Computed values

- orthorhombic NiSnTe (No. 31), (011) face, outermost layer Sn, subsurface Te and, on the other side, outermost layer Sn, subsurface 2 Ni: r2SCAN mean surface excess energy per unit area 0.80 J/m2, mean direction-averaged surface stress (tensile positive) 0.6 N/m
- 1:2 ordered perovskite barium magnesium tantalate, (10-10) face, outermost layer half a plane of BaMgO, subsurface 2 O: r2SCAN mean surface excess energy per unit area 1.26 J/m2, energy of filled surface states above the top of the valence band 0.19 eV, mean direction-averaged surface stress (tensile positive) -0.1 N/m
- monoclinic TaW (No. 8), (100) face, outermost layer TaW, subsurface 2 W and, on the other side, outermost layer 2 Ta, subsurface 2 W: r2SCAN mean surface excess energy per unit area 3.45 J/m2, mean direction-averaged surface stress (tensile positive) 2.2 N/m
- tetragonal MgMnPd6 (No. 107), (101) face, outermost layer Pd, subsurface Pd, Pd and Mg and, on the other side, outermost layer Pd, subsurface Pd and Mn: r2SCAN mean surface excess energy per unit area 1.76 J/m2, mean direction-averaged surface stress (tensile positive) 1.3 N/m
- Sn3BiAs4 (Cmmm), (010) surface, ending in Sn2As2 over SnBiAs2 and, on the other side, ending in SnBiAs2 over Sn2As2: r²SCAN+rVV10 mean surface excess energy per unit area 0.55 J/m2, mean direction-averaged surface stress (tensile positive) 1.0 N/m
- cubic zinc peroxide (ZnO2) (No. 205), (210) face, outermost layer half a plane of O, subsurface half a plane of Zn, half a plane of O, half a plane of O, half a plane of Zn, half a plane of O and O: r2SCAN mean surface excess energy per unit area 1.15 J/m2, energy of filled surface states above the top of the valence band 0.14 eV, bulk CBM minus lowest unoccupied surface-state energy 0.23 eV, mean direction-averaged surface stress (tensile positive) 1.7 N/m
- Ti5CuSb3 (P63/mcm), (0001) surface, ending in Ti2Cu over Ti3Sb3 and, on the other side, ending in Ti3Sb3 over Ti2Cu: r2SCAN mean surface excess energy per unit area 1.46 J/m2, mean direction-averaged surface stress (tensile positive) 1.6 N/m
- orthorhombic Ba4Y2Cu5FeO14 (No. 65), (010) face, outermost layer 2 Ba, subsurface 2 O and, on the other side, outermost layer 2 Cu, subsurface 4 O: r2SCAN mean surface excess energy per unit area 0.83 J/m2, mean direction-averaged surface stress (tensile positive) 1.5 N/m
- triclinic Ge3Si13 (No. 1), (12-1) face, outermost layer Ge2Si6, subsurface GeSi7 and, on the other side, outermost layer GeSi7, subsurface Ge2Si6: r2SCAN mean surface excess energy per unit area 1.58 J/m2, mean direction-averaged surface stress (tensile positive) 0.4 N/m
- tetragonal Cu4CdZnSn2S8 (No. 111), (102) face, outermost layer S, subsurface Cu2ZnSnS2 and, on the other side, outermost layer Cu2CdSnS4, subsurface S: r2SCAN mean surface excess energy per unit area 0.56 J/m2, mean direction-averaged surface stress (tensile positive) 0.4 N/m
- Ca19Ag8N7 (Fm-3m), (111) surface, ending in N over Ca6Ag3 and, on the other side, ending in Ca6Ag3 over 3 N: r2SCAN mean surface excess energy per unit area 0.72 J/m2, mean direction-averaged surface stress (tensile positive) -0.2 N/m
- Heusler Ni2TaGa, (111) face, outermost layer Ga, subsurface Ni and, on the other side, outermost layer Ni, subsurface Ta: r2SCAN mean surface excess energy per unit area 2.26 J/m2, mean direction-averaged surface stress (tensile positive) 0.6 N/m
- CsNi2F6 (Fd-3m), (110) surface, ending in half a plane of F over Ni and, on the other side, ending in half a plane of F over CsNiF2: r2SCAN mean surface excess energy per unit area 0.75 J/m2, mean direction-averaged surface stress (tensile positive) 0.2 N/m
- hexagonal Y3Zr3CuTe2 (No. 189), (11-20) face, outermost layer Zr, subsurface 2 Y and, on the other side, outermost layer 2 Zr, subsurface CuTe2: r2SCAN mean surface excess energy per unit area 1.05 J/m2, mean direction-averaged surface stress (tensile positive) 0.5 N/m
- orthorhombic Ta5B6 (No. 65), (001) face, outermost layer Ta3B2, subsurface Ta2B4 and, on the other side, outermost layer Ta2B4, subsurface Ta3B2: r2SCAN mean surface excess energy per unit area 4.06 J/m2, mean direction-averaged surface stress (tensile positive) 2.4 N/m
- tetragonal NiIrO4 (No. 109), (101) face, outermost layer half a plane of Ni, subsurface O: r2SCAN mean surface excess energy per unit area 1.62 J/m2, mean direction-averaged surface stress (tensile positive) -0.5 N/m
- orthorhombic Y11Ni4In9 (No. 65), (010) face, outermost layer half a plane of In, subsurface 2 In and, on the other side, outermost layer half a plane of In, subsurface 2 Y: r2SCAN mean surface excess energy per unit area 1.26 J/m2, mean direction-averaged surface stress (tensile positive) 0.4 N/m
- cubic TiFeCoGa (No. 216), (111) face, outermost layer Ti, subsurface Co and, on the other side, outermost layer Fe, subsurface Ga: r2SCAN mean surface excess energy per unit area 3.13 J/m2, mean direction-averaged surface stress (tensile positive) 1.8 N/m
- triclinic KTiCl3 (No. 1), (01-1) face, outermost layer K2Cl3, subsurface K and, on the other side, outermost layer K3Cl3, subsurface Cl: r²SCAN+U+rVV10 mean surface excess energy per unit area 0.18 J/m2, mean direction-averaged surface stress (tensile positive) 0.0 N/m
- tetragonal BaMg2Sn2 (No. 129), (001) face, outermost layer Ba, subsurface Sn, 2 Mg, Sn and Ba and, on the other side, outermost layer Mg, subsurface 2 Sn: r2SCAN mean surface excess energy per unit area 0.77 J/m2, mean direction-averaged surface stress (tensile positive) 0.3 N/m
- monoclinic AgGeSiP3 (No. 8), (100) face, outermost layer P, subsurface Ge and, on the other side, outermost layer P, subsurface Si: r2SCAN mean surface excess energy per unit area 0.83 J/m2, mean direction-averaged surface stress (tensile positive) 2.3 N/m
- triclinic Ba13Bi11O36 (No. 2), (212) face, outermost layer Ba4O3 (out of Ba12O10), subsurface O and, on the other side, outermost layer Ba8O7 (out of Ba12O10), subsurface O: r2SCAN mean surface excess energy per unit area 0.66 J/m2, mean direction-averaged surface stress (tensile positive) 0.0 N/m
- orthorhombic lead aluminate (PbAl2O4) (No. 40), (010) face, outermost layer Pb, subsurface 2 O and, on the other side, outermost layer 2 Al, subsurface 3 O: r2SCAN mean surface excess energy per unit area 1.15 J/m2, energy of filled surface states above the top of the valence band 0.50 eV, bulk CBM minus lowest unoccupied surface-state energy 0.26 eV, mean direction-averaged surface stress (tensile positive) 0.2 N/m
- orthorhombic La2NiRh2 (No. 64), (001) face, outermost layer Ni, subsurface La and, on the other side, outermost layer La, subsurface 2 Rh: r2SCAN mean surface excess energy per unit area 1.30 J/m2, mean direction-averaged surface stress (tensile positive) 1.6 N/m
- Heusler Ni2MnIn, (111) face, outermost layer half a plane of Ni, subsurface Mn and, on the other side, outermost layer half a plane of Ni, subsurface In: r2SCAN mean surface excess energy per unit area 1.77 J/m2, mean direction-averaged surface stress (tensile positive) 2.2 N/m
- tetragonal Mg2Rh5GeB2 (No. 127), (100) face, outermost layer B, subsurface Rh and, on the other side, outermost layer Mg, subsurface Rh: r2SCAN mean surface excess energy per unit area 2.04 J/m2, mean direction-averaged surface stress (tensile positive) 1.4 N/m
- orthorhombic Ba2SnTe5 (No. 62), (010) face, outermost layer Ba, subsurface Te and, on the other side, outermost layer Te, subsurface Te: r²SCAN+rVV10 mean surface excess energy per unit area 0.73 J/m2, mean direction-averaged surface stress (tensile positive) 1.1 N/m
- hexagonal Sc4InN3 (No. 194), (10-11) face, outermost layer Sc, subsurface N (out of ScN), In, Sc, Sc, Sc, N, N, ScN, Sc, In, N and Sc and, on the other side, outermost layer In, subsurface Sc, Sc, N, ScN, In, N, Sc, Sc, Sc (out of ScN), Sc, N, N, N and ScN: r2SCAN mean surface excess energy per unit area 1.58 J/m2, mean direction-averaged surface stress (tensile positive) 2.7 N/m
- monoclinic SrSn(PO4)2 (No. 15), (20-1) face, outermost layer half a plane of Sr, subsurface O: r2SCAN mean surface excess energy per unit area 0.87 J/m2, energy of filled surface states above the top of the valence band 0.80 eV, bulk CBM minus lowest unoccupied surface-state energy 0.94 eV, mean direction-averaged surface stress (tensile positive) 0.5 N/m
- tetragonal AgCuInGaTe4 (No. 82), (101) face, outermost layer Ag, subsurface Te and, on the other side, outermost layer Te, subsurface In: r²SCAN+rVV10 mean surface excess energy per unit area 0.49 J/m2, mean direction-averaged surface stress (tensile positive) 0.1 N/m
- orthorhombic Mn2FeAl (No. 47), (100) face, outermost layer MnAl, subsurface MnFe and, on the other side, outermost layer MnFe, subsurface MnAl: r2SCAN mean surface excess energy per unit area 1.99 J/m2, mean direction-averaged surface stress (tensile positive) 0.6 N/m
- tetragonal TiNb5Ir2 (No. 115), (110) face, outermost layer 2 Nb, subsurface 2 Ir and, on the other side, outermost layer TiNb, subsurface 2 Nb: r2SCAN mean surface excess energy per unit area 2.88 J/m2, mean direction-averaged surface stress (tensile positive) 2.2 N/m